Simulation summary

Q: What does r2SCAN give for Sc2TaMn5B2 (scandium tantalum manganese boride) (space group P4/mbm)?
A: The density of states at the Fermi level with spin-orbit coupling is 0.47 per eV per atom and the atomization energy per atom with SOC is 4.66 eV per atom.

Task: estimate the r2SCAN result for BaSrHfSnO6 (space group F-43m).
Answer: B/G 1.64, longitudinal sound velocity 6.46 km/s, transverse sound velocity 3.75 km/s, Debye velocity 4.16 km/s, Debye temperature θ_D 514 K and amorphous limit of the lattice thermal conductivity 1.3 W m⁻¹ K⁻¹

Task: estimate the r2SCAN+rVV10 result for ZrTeSeS (space group P2_1/m).
Answer: Zr 4d contribution to N(E_F) in states per eV per Zr atom 0.055, Te 5s contribution to N(E_F) in states per eV per Te atom 0.001, Te 5p contribution to N(E_F) in states per eV per Te atom 0.12, Se 4p contribution to N(E_F) in states per eV per Se atom 0.025 and S 3p contribution to N(E_F) in states per eV per S atom 0.011

Task: estimate the r2SCAN result for Sc6FeGe2 (scandium iron germanide) (space group P-62m).
Answer: interband imaginary permittivity ε″ at 0.5 eV 24, interband imaginary permittivity ε″ at 0.75 eV 40, interband imaginary permittivity ε″ at 1 eV 41, interband imaginary permittivity ε″ at 1.25 eV 32, interband imaginary permittivity ε″ at 1.5 eV 26 and interband imaginary permittivity ε″ at 2 eV 13

Task: estimate the r2SCAN+rVV10 result for SeS2 (space group P1).
Answer: m_e* (15° from [001]) 0.38 m_0, electron effective mass m* along a direction tilted 6° from the reciprocal axis a* 0.96 m_0 and effective mass of electrons (21° from the normal to the a–c plane) 2.8 m_0

Q: What does r2SCAN give for Sc6FeAg2 intermetallic (space group Amm2)?
A: The d ln M/d ln V is 1.12 and the bulk modulus is 69.5 GPa.

Q: What does r2SCAN+rVV10 give for BaZnSe2 (barium zinc selenide) (space group Pnma)?
A: The electron effective mass is 0.48 m_0.

Task: estimate the r2SCAN shifted to the HSE06 gap result for Sr2PbF6 (strontium lead fluoride) (space group Immm).
Answer: long-wavelength index of refraction 1.59, optical dielectric constant 2.52, refractive index n (λ = 589 nm) 1.60, optical anisotropy Δn in the long-wavelength limit 0.001, birefringence at 589 nm 0.001 and Abbe number V_d 54

Task: estimate the r2SCAN+rVV10 result for AuIrF6 (gold iridium fluoride) (space group P-1).
Answer: volume 13.6 A^3/atom

Q: What does HSE06 give for YS2Cl2 (space group P-1)?
A: The calculated minimum direct band gap is 2.49 eV and the calculated band gap with SOC is 2.37 eV.

Q: What does r2SCAN+U give for PuAm2O6 (plutonium americium oxide) (space group P-3m1)?
A: The Fermi-level density of states is 0.58 per eV per atom.

Task: estimate the r2SCAN+rVV10 result for Ca2ZnSb2 (calcium zinc antimonide) (space group Ibam).
Answer: size of the Zn NMR quadrupolar coupling C_Q 4.36 MHz, maximum zinc nuclear quadrupole resonance (NQR) frequency 1.31 MHz, EFG tensor eigenvalue V_zz for Sb -14.4 ×10²¹ V/m², asymmetry parameter η of the Sb EFG tensor 0.38, size of the Sb NMR quadrupolar coupling C_Q 189 MHz and maximum antimony nuclear quadrupole resonance (NQR) frequency 55.3 MHz